Al4Ga4P5As3 (#25), neutral P_Ga center (site 2 of 4), 32-atom cell, from the pure elements by optPBE-vdW (remark: doubtful: it includes the strain energy of another functional's geometry) → E_f 2.47 eV
YCuIn5 (P4/mmm), neutral Cu-on-In antisite (12-fold site), 28-atom cell, from the pure elements by rMS-RPBEl (remark: doubtful: it includes the strain energy of another functional's geometry) → E_f 0.45 eV
HfY2O5 (#63) by r²SCAN → cell volume per atom 15.4 Å3/atom
La3Pt2Cu4 (C2/m), (110) surface, 7.9 Å film by HSE06 → WF 3.12 eV
Hg6CdMgS8 (#111), neutral Cd_Hg center (site 1 of 3), 32-atom cell, from the pure elements by HSE06 → E_f -1.07 eV
RhIr3Ta12 (#202) by PET-OMat-S (machine-learned potential) → Hill shear modulus 98.89 GPa, VRH-averaged elastic modulus E 258.5 GPa, maximum phonon frequency at Γ (simulation cell) 254.7 cm-1, excess enthalpy over a mechanical mixture of Pm-3n Ta3Ir and Pm-3n Ta3Rh -0.120 meV atom⁻¹, polycrystalline Poisson's ratio ν (Hill average) 0.307, longitudinal wave speed cL in a polycrystal 4.549 km s⁻¹
CoVTa (#46) by WC (remark: doubtful: it includes the strain energy of another functional's geometry) → enthalpy of formation -0.17 eV atom⁻¹
Co2ZrSi2 (I4/mmm), Cu substituting for Si, 1 in 10 by PBEsol → DOS within ~0.4 eV of EF 0.615 states/eV per atom